amorphous In-Zn-O with In:Zn = 1:3, O atom (bonded to 1 In and 3 Zn; to 3 Zn without the defect; 2.47 Å from the defect) at interstitial H (charge -1; as a hydroxyl; nearest metals In at 2.6 Å, Zn at 2.7 Å, In at 2.7 Å, Zn at 2.9 Å and Zn at 2.9 Å); HSE06 on r2SCAN geometries (remark: such values missed their lab check; a learned potential made the glass; it may ionize in a larger cell; metals trap two of the electrons, and in HSE06 such forms are almost never as stable as charge +1; includes a lasting rearrangement of the glass); ¹⁷O quadrupolar coupling constant C_Q: -2.48 MHz
amorphous Ga-Zn-O with Ga:Zn = 1:1, O atom (bonded to 1 Ga and 3 Zn; to 1 Ga and 2 Zn without the defect; 3.03 Å from the defect) at an O vacancy with one H 3.9 Å away (charge -1; as H on metal; the missing O was bonded to 3 Ga; the metals nearest to the vacant site are Ga at 1.3 Å, Ga at 1.5 Å, Zn at 1.8 Å, Zn at 3.2 Å and Zn at 3.3 Å); r²SCAN (remark: such values missed their lab check; a learned potential made the glass; metals trap two of the electrons); ¹⁷O quadrupolar coupling constant C_Q: 4.08 MHz; EFG asymmetry parameter η: 0.63
amorphous In-Ga-O with In:Ga = 1:5, O atom (bonded to 2 In and 1 Ga; 1.52 Å from the defect) at interstitial H (charge +1; as a hydroxyl; nearest metals Ga at 2.3 Å, Ga at 2.5 Å, In at 2.8 Å, Ga at 2.8 Å and In at 3.3 Å); r²SCAN (remark: such values missed their lab check; a learned potential made the glass; includes a lasting rearrangement of the glass); ¹⁷O quadrupolar coupling constant C_Q: -3.18 MHz; EFG asymmetry parameter η: 0.78
amorphous indium gallium zinc oxide with an atomic ratio of In:Ga:Zn = 2:3:1, O atom (bonded to 1 In and 2 Ga; 3.40 Å from the defect) at an O vacancy (charge 0; the missing O was bonded to 1 In and 2 Ga; nearest metals Ga at 1.6 Å, In at 1.7 Å, Ga at 2.8 Å, Ga at 3.2 Å and Ga at 3.6 Å); LAK on r2SCAN geometries (remark: such values missed their lab check; a learned potential made the glass; includes a lasting rearrangement of the glass); ¹⁷O quadrupolar coupling constant C_Q: 3.97 MHz
amorphous Ga-Zn-O with Ga:Zn = 1:2, O atom (bonded to 2 Ga and 1 Zn; 2.84 Å from the defect) at an O vacancy holding one H (charge +1; as H on metal; the missing O was bonded to 2 Ga and 1 Zn; nearest metals Ga at 2.1 Å, Zn at 2.3 Å, Ga at 2.4 Å, Ga at 3.0 Å and Zn at 3.2 Å); HSE06 on r2SCAN geometries (remark: such values missed their lab check; a learned potential made the glass; includes a lasting rearrangement of the glass); ¹⁷O quadrupolar coupling constant C_Q: 4.29 MHz
amorphous In-Zn oxide (In:Zn = 2:1), O atom (neighbours Zn at 1.98 Å (which has 4 O), In at 2.17 Å (5 O), In at 2.21 Å (6 O), In at 2.32 Å (6 O); 2.87 Å from the defect) at interstitial H (charge -1; as H on metal; nearest metals In at 1.8 Å, Zn at 2.2 Å, Zn at 2.5 Å, In at 2.7 Å and In at 3.0 Å); r²SCAN (remark: such values missed their lab check; a learned potential made the glass; usually not the lowest form at this charge; includes a lasting rearrangement of the glass; the sign means little, as η is near 1); ¹⁷O quadrupolar coupling constant C_Q: -2.41 MHz; EFG asymmetry parameter η: 0.82
amorphous Ga-Zn-O with Ga:Zn = 5:1, O atom (bonded to 2 Ga and 1 Zn; to 3 Ga and 1 Zn without the defect; 2.91 Å from the defect) at an O vacancy (charge 0; the missing O was bonded to 2 Ga and 1 Zn; nearest metals Zn at 1.6 Å, Ga at 1.7 Å, Ga at 1.7 Å, Ga at 3.2 Å and Ga at 3.7 Å); HSE06 on r2SCAN geometries (remark: such values missed their lab check; a learned potential made the glass); ¹⁷O quadrupolar coupling constant C_Q: 4.60 MHz
amorphous Ga-Zn-O with Ga:Zn = 2:1, O atom (bonded to 3 Ga at 1.87 to 1.95 Å), undefected host, quenched structure no. 4; LAK on r2SCAN geometries (remark: such values missed their lab check; a learned potential made the glass); ¹⁷O quadrupolar coupling constant C_Q: 6.04 MHz
amorphous In-Zn-O with In:Zn = 5:1, O atom (bonded to 3 In at 2.03 to 2.17 Å), undefected host, quenched structure no. 5; LAK on r2SCAN geometries (remark: such values missed their lab check; a learned potential made the glass); ¹⁷O quadrupolar coupling constant C_Q: 5.01 MHz
amorphous indium gallium zinc oxide with an atomic ratio of In:Ga:Zn = 5:1:3, O atom (bonded to 1 In, 1 Ga and 1 Zn; 3.23 Å from the defect) at interstitial H (charge +1; as a hydroxyl; nearest metals Ga at 2.5 Å, In at 2.6 Å, In at 2.6 Å, In at 2.9 Å and In at 3.1 Å); HSE06 on r2SCAN geometries (remark: such values missed their lab check; a learned potential made the glass); ¹⁷O quadrupolar coupling constant C_Q: 5.39 MHz
amorphous indium gallium zinc oxide with an atomic ratio of In:Ga:Zn = 4:1:1, O atom (bonded to 1 In, 1 Ga and 1 Zn; 3.35 Å from the defect) at an O vacancy holding one H (charge +1; as H on metal; the missing O was bonded to 3 In and 1 Zn; nearest metals In at 2.2 Å, In at 2.3 Å, Zn at 2.5 Å, In at 2.6 Å and Ga at 3.3 Å); r²SCAN (remark: such values missed their lab check; a learned potential made the glass); ¹⁷O quadrupolar coupling constant C_Q: 4.49 MHz; EFG asymmetry parameter η: 0.42
amorphous indium gallium zinc oxide with an atomic ratio of In:Ga:Zn = 10:1:1, O atom (bonded to 2 In and 1 Ga; 2.77 Å from the defect) at an O vacancy holding one H (charge -1; as H on metal; the missing O was bonded to 2 In and 1 Ga; nearest metals In at 1.6 Å, In at 2.1 Å, Ga at 2.4 Å, Zn at 3.6 Å and In at 3.9 Å); LAK on r2SCAN geometries (remark: such values missed their lab check; a learned potential made the glass; it may ionize in a larger cell; metals trap two of the electrons, and in HSE06 such forms are almost never as stable as charge +1); ¹⁷O quadrupolar coupling constant C_Q: -2.55 MHz
amorphous In-Ga-O with In:Ga = 1:1, O atom (bonded to 3 In and 1 Ga at 2.00 to 2.19 Å), undefected host, quenched structure no. 5; r2SCAN with semicore states (remark: such values missed their lab check; a learned potential made the glass); ¹⁷O quadrupolar coupling constant C_Q: 2.20 MHz
amorphous In-Zn-O with In:Zn = 1:5, O atom (bonded to 4 Zn; 2.88 Å from the defect) at an O vacancy with one H 2.3 Å away (charge -1; as H on metal; the missing O was bonded to 1 In and 4 Zn; the metals nearest to the vacant site are Zn at 1.5 Å, Zn at 1.7 Å, Zn at 2.0 Å, Zn at 2.4 Å and In at 2.4 Å); r²SCAN (remark: such values missed their lab check; a learned potential made the glass; it may ionize in a larger cell; metals trap two of the electrons, and in HSE06 such forms are almost never as stable as charge +1); ¹⁷O quadrupolar coupling constant C_Q: 2.36 MHz; EFG asymmetry parameter η: 0.53
amorphous indium gallium zinc oxide with an atomic ratio of In:Ga:Zn = 3:2:1, O atom (bonded to 2 In and 1 Ga at 1.85 to 2.25 Å), undefected host, quenched structure no. 8; LAK on r2SCAN geometries (remark: such values missed their lab check; a learned potential made the glass); ¹⁷O quadrupolar coupling constant C_Q: 4.79 MHz
a-InGaZnO₄ (cooling rate 3 K/ps), O atom (bonded to 1 In, 1 Ga and 2 Zn; 3.27 Å from the defect) at an O vacancy (charge +2; the missing O was bonded to 1 Ga and 2 Zn; nearest metals Zn at 2.1 Å, Ga at 2.1 Å, Zn at 2.9 Å, In at 2.9 Å and Ga at 3.1 Å); r²SCAN (remark: such values missed their lab check; a learned potential made the glass; includes a lasting rearrangement of the glass); ¹⁷O quadrupolar coupling constant C_Q: 3.30 MHz; EFG asymmetry parameter η: 0.41
amorphous In-Ga-O with In:Ga = 1:2, O atom (bonded to 1 In and 2 Ga; to 2 In and 2 Ga without the defect; 3.79 Å from the defect) at an O vacancy holding one H (charge -1; as H on metal; the missing O was bonded to 3 Ga; nearest metals Ga at 2.0 Å, Ga at 2.0 Å, Ga at 2.6 Å, In at 3.2 Å and Ga at 3.3 Å); r²SCAN (remark: such values missed their lab check; a learned potential made the glass; metals trap two of the electrons, and in HSE06 such forms are almost never as stable as charge +1); ¹⁷O quadrupolar coupling constant C_Q: 4.82 MHz; EFG asymmetry parameter η: 0.57
amorphous indium gallium zinc oxide with an atomic ratio of In:Ga:Zn = 2:1:2, O atom (bonded to 2 In and 2 Zn; 2.75 Å from the defect) at an O vacancy (charge +2; the missing O was bonded to 2 In, 1 Ga and 1 Zn; nearest metals Ga at 1.6 Å, Zn at 1.9 Å, In at 2.5 Å, In at 2.7 Å and In at 3.3 Å); LAK on r2SCAN geometries (remark: such values missed their lab check; a learned potential made the glass; includes a lasting rearrangement of the glass); ¹⁷O quadrupolar coupling constant C_Q: -2.45 MHz
amorphous In-Ga-O with In:Ga = 3:1, O atom (bonded to 2 In and 1 Ga; 3.62 Å from the defect) at an O vacancy (charge +2; the missing O was bonded to 2 In and 2 Ga; nearest metals Ga at 2.2 Å, Ga at 2.3 Å, In at 2.3 Å, In at 2.4 Å and Ga at 3.6 Å); r²SCAN (remark: such values missed their lab check; a learned potential made the glass); ¹⁷O quadrupolar coupling constant C_Q: 5.07 MHz; EFG asymmetry parameter η: 0.74
amorphous In-Ga-O with In:Ga = 2:1, O atom (bonded to 4 In at 2.07 to 2.44 Å), undefected host, quenched structure no. 6; r2SCAN with semicore states (remark: such values missed their lab check; a learned potential made the glass); ¹⁷O quadrupolar coupling constant C_Q: 3.28 MHz
amorphous In-Zn-O with In:Zn = 1:2, O atom (bonded to 2 In and 1 Zn at 1.96 to 2.14 Å), undefected host, quenched structure no. 4; r2SCAN with semicore states (remark: such values missed their lab check; a learned potential made the glass); ¹⁷O quadrupolar coupling constant C_Q: 5.27 MHz
amorphous indium gallium zinc oxide with an atomic ratio of In:Ga:Zn = 1:4:1, O atom (bonded to 1 In and 2 Ga at 1.82 to 2.21 Å), undefected host, quenched structure no. 8; r2SCAN with semicore states (remark: such values missed their lab check; a learned potential made the glass); ¹⁷O quadrupolar coupling constant C_Q: 4.94 MHz
amorphous indium gallium zinc oxide with an atomic ratio of In:Ga:Zn = 1:2:1, O atom (bonded to 1 In and 3 Ga; 3.21 Å from the defect) at interstitial H (charge -1; as a hydroxyl; nearest metals Ga at 2.5 Å, Ga at 2.5 Å, Ga at 2.8 Å, In at 2.8 Å and In at 3.0 Å); r²SCAN (remark: such values missed their lab check; a learned potential made the glass; it may ionize in a larger cell; metals trap two of the electrons, and in HSE06 such forms are almost never as stable as charge +1; includes a lasting rearrangement of the glass); ¹⁷O quadrupolar coupling constant C_Q: 3.02 MHz; EFG asymmetry parameter η: 0.68
amorphous indium gallium zinc oxide with an atomic ratio of In:Ga:Zn = 1:1:2, O atom (bonded to 1 In, 1 Ga and 1 Zn; 2.82 Å from the defect) at an O vacancy holding one H (charge +1; as H on metal; the missing O was bonded to 1 Ga and 3 Zn; nearest metals Zn at 1.8 Å, Zn at 1.8 Å, Zn at 2.2 Å, Ga at 2.7 Å and Zn at 3.3 Å); LAK on r2SCAN geometries (remark: such values missed their lab check; a learned potential made the glass); ¹⁷O quadrupolar coupling constant C_Q: 3.65 MHz